{"formula": "4H-silicon carbide", "case": "vanadium-for-Si substitution, 4H polytype, charge 0, spin 1/2, on the quasi-cubic site of Si, about Cs symmetry, nucleus: Si with 4 C at 1.87 to 1.89 Å, 3.09 Å from the atom with the most spin, mean of 2 alike, the lower in isotropic coupling's size of 2 such", "xc": "r2SCAN on HSE06 geometries", "integrated spin magnetization in the atom's Voronoi volume [electrons]": 0.000}
{"formula": "baddeleyite-type hafnium oxide", "case": "Ba_Hf–Nb_Hf complex, charge 0, spin 1/2, about C1 symmetry, nucleus: Hf with 7 O at 2.03 to 2.22 Å, 2.17 Å from the atom with the most spin", "xc": "PBEsol on HSE06 geometries", "remark": "this charge is never the stable one", "integrated spin magnetization in the atom's Voronoi volume [electrons]": -0.005}
{"formula": "A-type lanthanum oxide", "case": "N_O–Si_La complex, charge +3, spin 1/2, on the O site with 4 La at a mean 2.39 Å, about C1 symmetry, nucleus: Si with 3 O at 1.63 to 1.64 Å and 1 N at 1.82 Å, part of the defect, 1.82 Å from the atom with the most spin", "xc": "DFT-HSE06", "integrated spin magnetization in the atom's Voronoi volume [electrons]": 0.006, "net s-electron spin within the atom's projector augmented-wave sphere [electrons]": -0.003, "PAW-sphere p spin population of the atom [electrons]": -0.004, "d-orbital spin population in the atom's PAW sphere [electrons]": 0.004}
{"formula": "monoclinic zirconia", "case": "Nb_Zr–Oᵢ complex, charge 0, spin 1/2, about C1 symmetry, nucleus: Nb with 7 O at 1.92 to 2.39 Å, part of the defect, 3.72 Å from the atom with the most spin", "xc": "r2SCAN on HSE06 geometries", "remark": "this charge is never the stable one", "integrated spin magnetization in the atom's Voronoi volume [electrons]": -0.001}
{"formula": "β-silicon nitride", "sg": "No. 176", "case": "point defect Tc_Si, charge +2, spin 1/2, about Cs symmetry, nucleus: Si with 4 N at 1.71 to 1.78 Å, 3.02 Å from the atom with the most spin, mean of 2 alike", "xc": "r2SCAN on HSE06 geometries", "integrated spin magnetization in the atom's Voronoi volume [electrons]": 0.009}